Computed values

1. CdAuLaP₂ (space group P3m1): r²SCAN calculated band-gap energy 0.10 eV
2. BeLa₂O₄ (space group P2₁/c): r²SCAN calculated band-gap energy 4.46 eV
3. ilmenite NaSbO3 (space group R-3): DD-r²SCANH with spin-orbit coupling calculated band-gap energy 6.49 eV [experiment: band gap 3.6 eV (ilmenite)]
4. sodium metasilicate (Na₂SiO₃) (space group Cmc2₁): HSE calculated band-gap energy 5.69 eV
5. Nb4C2PCl2 (space group R3m): r²SCAN+rVV10 calculated band-gap energy 0.00 eV
6. LiBa4N2F3 (space group C2/m): HSE calculated band-gap energy 2.31 eV
7. Y2ZnN2S (space group R-3m): GGA-PBEsol calculated band-gap energy 1.99 eV
8. antimony oxybromide (SbOBr) (space group Pbcm): HSE calculated band-gap energy 3.15 eV
9. bismuth orthoborate (BiBO₃) (space group R-3c): HSE calculated band-gap energy 3.72 eV
10. Ga₂InSe₃ (space group C2/m): HSE calculated band-gap energy 1.44 eV
11. PbPdLa (space group P-62m): r²SCAN calculated band-gap energy 0.00 eV
12. rock-salt cadmium telluride (space group Fm-3m): rev-vdW-DF2 calculated band-gap energy 0.00 eV [experiment: CdTe (cubic, F-43m): band gap 1.45 eV]
13. AlBeTi₂B (space group Amm2): r²SCAN calculated band-gap energy 0.00 eV
14. GaTlNH (space group P3m1), no spin: HSE06+D3 calculated band-gap energy 0.13 eV
15. Hf2NS (space group P63/mmc): r²SCAN calculated band-gap energy 0.00 eV
16. rubidium scandium double tungstate (RbScW₂O₈) (space group P-3m1): r²SCAN calculated band-gap energy 4.60 eV
17. B2 PdZr (space group Pm-3m): GGA-PBE calculated band-gap energy 0.00 eV
18. BiGeSbO₆ (space group P312): DD-r²SCANH with spin-orbit coupling calculated band-gap energy 3.95 eV
19. Cu₆Y₇Ca₅Si₆ (space group P-3m1): GGA-PBEsol calculated band-gap energy 0.00 eV
20. molybdenum dibromide dioxide (MoO₂Br₂) (space group Cc): optB86b-vdW calculated band-gap energy 1.09 eV
21. Ba2HfS4 (space group I4/mmm): r²SCAN+rVV10 calculated band-gap energy 1.14 eV
22. rhodium diantimonide (RhSb₂) (space group Pa-3): r²SCAN calculated band-gap energy 0.00 eV
23. ZnCsSb (space group P6₃/mmc): DD-RSH-CAM with spin-orbit coupling calculated band-gap energy 1.02 eV
24. Ge(NH3)Br2 (space group Cm): HSE calculated band-gap energy 3.57 eV
25. strontium tellurite (SrTeO₃) (space group R3m): HSE calculated band-gap energy 2.73 eV
26. NaCs₂AsO₄ (space group P2₁/m): HSE calculated band-gap energy 5.62 eV
27. CoNaCs₂Cl₆ (space group Fm-3m): HSE calculated band-gap energy 3.01 eV
28. ErRbO₂ (space group R-3m): HSE (remark: 4f levels left out) calculated band-gap energy 5.12 eV
29. chalcopyrite AgInSe2 (space group I-42d): HSE06+D3 calculated band-gap energy 1.00 eV [experiment: band gap 1.24 eV (chalcopyrite, 300 K)]
30. RhK₂C₆Sb₂ (space group P-3m1): r²SCAN+rVV10 calculated band-gap energy 0.00 eV
31. ZrCaN₂ (space group R-3m): HSE calculated band-gap energy 1.40 eV
32. γ-copper(I) iodide: HSE calculated band-gap energy 2.60 eV [experiment: band gap 3.12 eV (γ, zincblende, 0 K, direct)]